{"compound": "bcc Ti", "method": "PBE", "remark": "doubtful: it includes the strain energy of another functional's geometry", "energy relative to the P6/mmm phase [meV per atom]": 117.1}
{"compound": "WS3", "space_group": "P4/ncc", "method": "PET-OMat-S (machine-learned potential)", "remark": "doubtful: it relaxed to a cell whose proportions differ from the given one's by over 8%", "energy relative to the P6/mmm phase [meV per atom]": -204.5}